Computed values

Ti4Zr4BiSb3 (Amm2) was studied in LDA (remark: doubtful: it includes the strain energy of another functional's geometry), where its formation enthalpy equals -0.4 eV atom⁻¹. Within HSE, GaSnSr2Si (Pm, #6) is found to have a formation enthalpy of -0.5 eV atom⁻¹. Rh2Mn (C2/m, #12) was studied in BLYP (remark: not the ground state; doubtful: it includes the strain energy of another functional's geometry), where its formation enthalpy equals -0.1 eV atom⁻¹. Within r²SCAN, In4N3Sb (Pmm2, #25) is found to have a formation enthalpy of 0.1 eV atom⁻¹. HfCa6Se7S (I4mm, #107) was studied in LDA, where its formation enthalpy equals -2.0 eV atom⁻¹. Within RPA@r²SCAN, CuNi2Nb (P4/mmm, #123) is found to have a formation enthalpy of 0.0 eV atom⁻¹. Ga2Al3PBi4 (R3m, #160) was studied in GGA-PBEsol, where its formation enthalpy equals 0.0 eV atom⁻¹. Ni2CuAuSn8 (I4/mmm) was studied in OFR2 (remark: doubtful: it includes the strain energy of another functional's geometry), where its formation enthalpy equals -0.1 eV atom⁻¹. GaTiZr4 (P4/mmm, #123) was studied in r²SCAN, where its formation enthalpy equals -0.1 eV atom⁻¹. ordered Ga0.5Al0.5P0.25As0.75 (Pmm2, #25) was studied in GGA-PBEsol, where its formation enthalpy equals -0.4 eV atom⁻¹. Within PET-OMat-S (machine-learned potential), BiIn6Ca3Sb2 (C2/m, #12) is found to have a formation enthalpy of -0.4 eV atom⁻¹. LiZn2GaSe4 (I-42m) was studied in SevenNet-l3i5 (machine-learned potential), where its formation enthalpy equals -0.8 eV atom⁻¹. Al3As2Sb (Imm2, #44) was studied in GGA-PBEsol, where its formation enthalpy equals -0.3 eV atom⁻¹. ordered Al0.5In0.5GaNAs (Pm, #6) was studied in rMS-RPBEl, where its formation enthalpy equals -0.2 eV atom⁻¹. Within vdW-DF2, CSe2 (Pa-3, #205) is found to have a formation enthalpy of 0.5 eV atom⁻¹. Within GGA-PBEsol, ordered ZnSe0.5Te0.5 (R3m, #160) is found to have a formation enthalpy of -0.5 eV atom⁻¹.